Calculated properties

Task: estimate the r2SCAN+rVV10 result for Ge3Ir2Te3 (space group R-3, no. 148).
Answer: formation energy from the elements -0.40 eV/atom

Task: estimate the HSE06 hybrid DFT result for Ac2CuSbSe5 (space group Pnma, no. 62).
Answer: computed bandgap 1.37 eV

Q: What does derived from HSE06 and from r2SCAN's bands fitted to HSE06's (with spin-orbit coupling) give for CsSbTeO6 (space group Imma, no. 74) (temperature: 300, bands: hse06, carriers: electrons, doping: 19)?
A: The computed band gap in the presence of spin-orbit coupling is 2.62 eV.

Q: What does r2SCAN meta-GGA give for FeSnSb (space group P4/mbm, no. 127)?
A: The volume per atom is 20.1 Å³/atom.

Task: estimate the r2SCAN meta-GGA result for YVB4 (space group P6/mmm, no. 191).
Answer: volume per atom 9.7 Å³/atom

Task: estimate the r2SCAN meta-GGA result for the CsCuGeSe3(011) surface (space group Fddd, no. 70).
Answer: specific surface energy 0.07 J/m2

Q: What does the bands' velocities (r2SCAN, with PBEsol's spin-orbit correction) give for hafnium lead carbide MAX phase (spin-orbit: if heavy)?
A: The ħω_p (r²SCAN) is 4.96 eV.

Q: What does r2SCAN+rVV10 give for Pt2S3 (space group R-3m)?
A: The ratio of the two largest principal plasma energies (smaller/larger) is 1, the solar absorptivity of a planar surface is 50 %, the daylight transmittance at a film thickness of 10 nm is 22 %, the plasmonic quality factor −ε1/ε2 at 633 nm is 0.00, the reflectance at 633 nm is 49 % and the reflectance contrast between polarisations at 633 nm is 7 points.